InScO₃ (R3c, #161) by DFT-LDA -> electron effective mass m* 0.40 m_0
CoPSe (P213), on the lattice of RhPSe by HSE -> calculated minimum vertical band gap 1.982 eV
MgYPd₂ (P4/mmm, #123) by r2SCAN+rVV10 -> electronic DOS in a window of about ±0.2 eV centered on the Fermi energy 0.370 states/eV per atom, average Fermi velocity 7.301 10⁵ m/s
ZnS (P3m1, #156), (112̄0) biaxial strain, ε∥ = +2%, ε⊥ = 0 by GGA-PBEsol -> strain energy per atom 8.476 meV per atom, mean in-plane stress σ∥ (positive = tensile) 3.391 GPa
CdSnSe₂ (P4/mmm, #123), in the unit cell of CdPbSe₂ by vdW-DF2 (remark: without LO-TO splitting) -> highest-frequency Γ mode without LO–TO splitting 92 cm-1
MgSnAs₂ (Pna2₁, #33), in the unit cell of MgGeAs₂ by DD-r2SCANH -> calculated minimum vertical band gap 2.140 eV
Zr₆PtSb₂ (P6̄2m, #189), (112̄0)-plane biaxial strain: +2.4% by SevenNet-l3i5 (machine-learned potential) -> strain energy per atom 8.397 meV per atom, mean in-plane stress σ∥ (positive = tensile) 2.452 GPa
AgAs₃ (R3̄m, #166) by PET-OMat-S (machine-learned potential) -> heat of formation 0.2 eV per atom
HfSeH2 (R3m) by vdW-DF-cx (remark: doubtful) -> directionally averaged hole effective mass (harmonic mean) 0.062 m_0
Ta₃Mo₃Sb₂ (R32, #155) by GGA-PBEsol -> electronic DOS in a window of about ±0.2 eV centered on the Fermi energy 0.523 states/eV per atom, Voigt–Reuss–Hill shear modulus 108.7 GPa, aggregate Young's modulus Y (VRH) 280.6 GPa, elastic stiffness constant C11 365.9 GPa, elastic stiffness constant C12 147.5 GPa, elastic stiffness constant C13 158.1 GPa
CaScAu2Ga2 (P-3m1) by HSE -> calculated energy band gap 0.0 eV
Au2InO4 (I41/a), on the lattice of Cu2InO4 by r²SCAN -> electronic DOS in a window of about ±0.4 eV centered on the Fermi energy 0.405 states/eV per atom